Calculated properties

With PBEsol+DMFT, we obtain for Fe3Si2 (R-3m) a maximum long-time d-shell magnetic moment in the paramagnetic phase of 0.904 μB, a largest instantaneous d-electron local moment of 1.897 μB and a quasi-particle mass in units of the bare band mass of 2.248. With PBEsol+DMFT, we obtain for Cs2LiVI6 (P-3m1) a maximum long-time d-shell magnetic moment in the paramagnetic phase of 2.175 μB and a largest instantaneous d-electron local moment of 2.431 μB. Calculations on BaCoC2O6 (R-3m) with PBEsol+DMFT yield a maximum long-time d-shell magnetic moment in the paramagnetic phase of 2.856 μB and a largest instantaneous d-electron local moment of 2.881 μB. Calculations on TiRhCoPb (R3m) (lattice parameters set to TiRhCoSn values) with PBEsol+DMFT yield a maximum long-time d-shell magnetic moment in the paramagnetic phase of 0.921 μB, a largest instantaneous d-electron local moment of 1.567 μB and a quasi-particle mass in units of the bare band mass of 2.435. Calculations on HfV2In (P4/mmm) with PBEsol+DMFT (remark: not the ground state) yield a maximum long-time d-shell magnetic moment in the paramagnetic phase of 1.216 μB, a largest instantaneous d-electron local moment of 2.258 μB and a quasi-particle mass in units of the bare band mass of 2.152. With PBEsol+DMFT, we obtain for Rb2FeSe2O6 (R-3m) a maximum long-time d-shell magnetic moment in the paramagnetic phase of 3.865 μB and a largest instantaneous d-electron local moment of 3.885 μB. With PBEsol+DMFT, we obtain for V2Al5Fe (Cmmm) (pressurized to 10 GPa) a maximum long-time d-shell magnetic moment in the paramagnetic phase of 1.869 μB and a largest instantaneous d-electron local moment of 2.323 μB. Calculations on WCo5 (Cmmm) (-1.2% biaxial strain parallel to (001)) with PBEsol+DMFT yield a maximum long-time d-shell magnetic moment in the paramagnetic phase of 0.357 μB, a largest instantaneous d-electron local moment of 1.492 μB and a quasi-particle mass in units of the bare band mass of 1.627. With PBEsol+DMFT, we obtain for NiZn2Al (P6_3/mmc) (lattice parameters set to PtZn2Al values) a maximum long-time d-shell magnetic moment in the paramagnetic phase of 0.016 μB, a largest instantaneous d-electron local moment of 0.919 μB and a quasi-particle mass in units of the bare band mass of 1.085. Calculations on MoMnBr5 (C2/c) with PBEsol+DMFT yield a maximum long-time d-shell magnetic moment in the paramagnetic phase of 4.848 μB and a largest instantaneous d-electron local moment of 4.864 μB. Calculations on Nb2SnReSe8 (Cm) (under uniaxial strain of +0.75% in the [010] direction) with PBEsol+DMFT yield a maximum long-time d-shell magnetic moment in the paramagnetic phase of 0.168 μB, a largest instantaneous d-electron local moment of 1.705 μB and a quasi-particle mass in units of the bare band mass of 1.094. With PBEsol+DMFT, we obtain for C6H14Cl4CoP2 (P2_1/c) a maximum long-time d-shell magnetic moment in the paramagnetic phase of 2.867 μB and a largest instantaneous d-electron local moment of 2.891 μB.